Computed values

AgGeSiP3 (Cm)
functional: r²SCAN
√⟨u²⟩ per Cartesian component for Ag at 0 K: 0.046 Å
√⟨u²⟩ per Cartesian component for Ge at 0 K: 0.041 Å
√⟨u²⟩ per Cartesian component for Si at 0 K: 0.049 Å
√⟨u²⟩ per Cartesian component for P at 0 K: 0.049 Å

BaFe2O(BO3)2 (R32)
functional: r2SCAN + SOC
orbital moment μ_L of Fe for spins parallel to [0.08 0.15 1]: 0.013 μ_B
orbital moment per Fe atom (M ∥ a): 0.015 μ_B